First-principles data

NiCuIn (space group F-43m) by PBEsol+DMFT => largest persistent d-electron local moment in the paramagnet 0.055 Bohr magnetons, largest instantaneous d-shell magnetic moment 0.939 Bohr magnetons, quasiparticle mass enhancement 1.186
Zr₄FeCo (space group I422) by PBEsol+DMFT => largest persistent d-electron local moment in the paramagnet 0.234 Bohr magnetons, largest instantaneous d-shell magnetic moment 1.757 Bohr magnetons, quasiparticle mass enhancement 1.139
LiNbO3-type ZnTiO3 (space group R3c), +3% biaxial strain in the (0001) plane, other dimensions held by PBEsol+DMFT => largest persistent d-electron local moment in the paramagnet 0.032 Bohr magnetons, largest instantaneous d-shell magnetic moment 1.166 Bohr magnetons
NaLiNi₂O₄ (space group P1̄) by PBEsol+DMFT => largest persistent d-electron local moment in the paramagnet 1.045 Bohr magnetons, largest instantaneous d-shell magnetic moment 1.382 Bohr magnetons, quasiparticle mass enhancement 3.615
SrNiGe₃ (space group I4mm) by PBEsol+DMFT => largest persistent d-electron local moment in the paramagnet 0.033 Bohr magnetons, largest instantaneous d-shell magnetic moment 0.973 Bohr magnetons, quasiparticle mass enhancement 1.077
B2 CoFe (space group Pm3̄m), -2.4% biaxial strain in the (110) plane by PBEsol+DMFT => largest persistent d-electron local moment in the paramagnet 2.307 Bohr magnetons, largest instantaneous d-shell magnetic moment 2.613 Bohr magnetons
InCrO2 (space group R-3m), +1.5% biaxial strain in the (11-20) plane, other dimensions held by PBEsol+DMFT => largest persistent d-electron local moment in the paramagnet 2.935 Bohr magnetons, largest instantaneous d-shell magnetic moment 3.077 Bohr magnetons
LaNi₂B₂C (space group I4/mmm) by PBEsol+DMFT => largest persistent d-electron local moment in the paramagnet 0.057 Bohr magnetons, largest instantaneous d-shell magnetic moment 1.024 Bohr magnetons, quasiparticle mass enhancement 1.171